DFT results

Task: estimate the RPBE result for B4 Ta3 (Immm) (remark: not checked against measurements).
Answer: e-ph coupling constant 0.361, electron–phonon transport coupling parameter λ_tr for current along a 0.354, transport electron-phonon coupling constant λ_tr along b 0.377, transport electron-phonon coupling constant λ_tr along c 0.374 and ω_ln (log-averaged phonon frequency) 28.7 meV